First-principles data

HISS predicts that trigonal La<sub>2</sub>AgIn<sub>3</sub> (P3m1) has a density of states N(E) averaged over approximately E<sub>F</sub> ± 0.2 eV of 0.130 states/eV per atom, a Voigt–Reuss–Hill shear modulus of 40.81 GPa, a polycrystalline Young's modulus (Hill) of 99.68 GPa, a second-order elastic constant C<sub>11</sub> of 120.3 GPa, a second-order elastic constant C<sub>12</sub> of 45.37 GPa and a second-order elastic constant C<sub>13</sub> of 33.53 GPa.
r2SCAN+rVV10 predicts that tetragonal Ru<sub>2</sub>PtPd (P4/mmm) has a density of states N(E) averaged over approximately E<sub>F</sub> ± 0.2 eV of 1.482 states/eV per atom and a ⟨v<sub>F</sub>⟩ of 3.764 10⁵ m/s.
PBEsol+SOC predicts that trigonal CaCoPtO<sub>6</sub> (P312) has a density of states N(E) averaged over approximately E<sub>F</sub> ± 0.2 eV of 0.560 states/eV per atom, a maximum atom-resolved spin moment of 0.936 Bohr magnetons and a maximum absolute local orbital moment of 0.121 Bohr magnetons.
GGA-PBEsol gives A15 Zr<sub>3</sub>Sn (Pm-3n) a density of states N(E) averaged over approximately E<sub>F</sub> ± 0.2 eV of 1.380 states/eV per atom.
r2SCAN+rVV10 predicts that CaAu2Ge2 (I4/mmm) has a density of states N(E) averaged over approximately E<sub>F</sub> ± 0.2 eV of 0.281 states/eV per atom.
DFT-LDA predicts that orthorhombic ScSn<sub>2</sub> (Cmcm) has a density of states N(E) averaged over approximately E<sub>F</sub> ± 0.2 eV of 0.484 states/eV per atom, a Voigt–Reuss–Hill shear modulus of 46.09 GPa, a polycrystalline Young's modulus (Hill) of 114.9 GPa, a Poisson's ratio from the Hill-averaged bulk and shear moduli of 0.247, an isotropic aggregate V<sub>P</sub> of 4.403 km s⁻¹ and a S-wave velocity of the polycrystalline material of 2.553 km s⁻¹.
vdW-DF-cx gives Pt3S (Cmcm) a density of states N(E) averaged over approximately E<sub>F</sub> ± 0.2 eV of 0.654 states/eV per atom.
r²SCAN gives hexagonal TiTaAl (P6<sub>3</sub>/mmc) a density of states N(E) averaged over approximately E<sub>F</sub> ± 0.2 eV of 0.345 states/eV per atom, a free-carrier plasma energy averaged over all directions of 2.653 eV, an in-plane Drude plasma frequency of 2.402 eV, a ħω_p,c of 3.095 eV, a mean ρ<sub>0</sub> × λ over crystal directions of 25.98 10⁻¹⁶ Ω m² and a basal-plane resistivity scaling figure of merit (ρ<sub>0λ</sub>) of 31.61 10⁻¹⁶ Ω m².
AM05 gives Ti3MoC3N (Amm2) a density of states N(E) averaged over approximately E<sub>F</sub> ± 0.2 eV of 0.369 states/eV per atom.
r2SCAN+SOC gives orthorhombic La<sub>2</sub>Ag<sub>3</sub>AuSi<sub>4</sub> (C222) (at 1.5 GPa) a density of states N(E) averaged over approximately E<sub>F</sub> ± 0.2 eV of 0.237 states/eV per atom.
r²SCAN predicts that orthorhombic AuPt (Pmmn) has a density of states N(E) averaged over approximately E<sub>F</sub> ± 0.2 eV of 0.940 states/eV per atom and a ⟨v<sub>F</sub>⟩ of 3.714 10⁵ m/s.
HSE predicts that orthorhombic CoIrGe<sub>2</sub> (Pmn2<sub>1</sub>) (remark: doubtful: it relaxed to a cell whose proportions differ from the given one's by over 8%) has a density of states N(E) averaged over approximately E<sub>F</sub> ± 0.2 eV of 0.213 states/eV per atom.
AM05 predicts that tetragonal Ga<sub>2</sub>AsSb (P4/nmm) (on the lattice of In2AsSb) has a density of states N(E) averaged over approximately E<sub>F</sub> ± 0.2 eV of 0.395 states/eV per atom.
vdW-DF-C09 gives 1T-TaTe<sub>2</sub> (P-3m1) a density of states N(E) averaged over approximately E<sub>F</sub> ± 0.2 eV of 0.602 states/eV per atom and a ⟨v<sub>F</sub>⟩ of 5.180 10⁵ m/s.
WC predicts that tetragonal PtPd (I4<sub>1</sub>/amd) has a density of states N(E) averaged over approximately E<sub>F</sub> ± 0.2 eV of 1.954 states/eV per atom and a ⟨v<sub>F</sub>⟩ of 2.791 10⁵ m/s.
DFT-LDA predicts that Heusler ScPd<sub>2</sub>Sn has a density of states N(E) averaged over approximately E<sub>F</sub> ± 0.2 eV of 0.492 states/eV per atom and a ⟨v<sub>F</sub>⟩ of 4.925 10⁵ m/s.
r²SCAN predicts that tetragonal CaAgMgSi<sub>2</sub> (I-4m2) (on the lattice of CaAgZnSi2) has a density of states N(E) averaged over approximately E<sub>F</sub> ± 0.2 eV of 0.180 states/eV per atom.
MS2 predicts that ZrHfAg (P4/nmm) has a density of states N(E) averaged over approximately E<sub>F</sub> ± 0.2 eV of 0.955 states/eV per atom.
r²SCAN predicts that C54 TiSi2 (Fddd) (+2.4% uniaxial strain along [100]) has a density of states N(E) averaged over approximately E<sub>F</sub> ± 0.2 eV of 0.340 states/eV per atom, an E<sub>strained</sub> − E<sub>unstrained</sub> of 7.589 meV per atom and a σ<sub>uniaxial</sub> (tensile > 0) of 6.885 GPa.
optB86b-vdW gives monoclinic Ir<sub>5</sub>RhSi<sub>4</sub> (C2/m) a density of states N(E) averaged over approximately E<sub>F</sub> ± 0.2 eV of 0.225 states/eV per atom.
SCAN predicts that cubic RuCuGa<sub>2</sub> (Fm-3m) has a density of states N(E) averaged over approximately E<sub>F</sub> ± 0.2 eV of 0.422 states/eV per atom and a ⟨v<sub>F</sub>⟩ of 6.891 10⁵ m/s.
TASK predicts that cubic Si<sub>4</sub>C<sub>3</sub>Ge (P-43m) has a density of states N(E) averaged over approximately E<sub>F</sub> ± 0.2 eV of 0.101 states/eV per atom.
GGA-PBEsol predicts that trigonal V<sub>6</sub>N (P-31m) (on the lattice of Ti6N) has a density of states N(E) averaged over approximately E<sub>F</sub> ± 0.2 eV of 1.685 states/eV per atom.
r²SCAN predicts that hexagonal YGe<sub>2</sub> (P6/mmm) has a density of states N(E) averaged over approximately E<sub>F</sub> ± 0.2 eV of 0.450 states/eV per atom and a ⟨v<sub>F</sub>⟩ of 7.235 10⁵ m/s.